1. the reaction RuHCl3* + H* → RuCl3* + H2* on Ru(0001): r2SCAN+rVV10//rev-vdW-DF2 (remark: this method puts whole depositions too far uphill) reaction energy with each species adsorbed separately 1.06 eV